First-principles data

DFT-LDA run on OsPd8 (space group I4/mmm) finished: density of states within about 0.2 eV of the Fermi level = 1.684 states/eV per atom, largest spin moment on one atom = 0.000 μB, spin polarisation near the Fermi level = 4.40 %
r2SCAN meta-GGA run on In2BiSb (space group P21/m), biaxially strained by +0.75% in the (100) plane (remark: doubtful: it relaxed to a cell whose proportions differ from the given one's by over 8%) finished: density of states within about 0.2 eV of the Fermi level = 0.293 states/eV per atom, energy relative to the unstrained cell = 0.567 meV/atom, mean in-plane stress, positive in tension = 0.267 GPa